Calculated properties

When ordered Ge0.5Si0.5C in R3m (+0.8% biaxial strain in the (0001) plane) is calculated with SCAN, the computed Eg is 0.69 eV.